Calculated properties

When SnZnZr6 [P-6m2, no. 187] is calculated with DFT (r2SCAN) (remark: the crystal is unstable), the energy released on H2 uptake is 2.14 eV per molecule.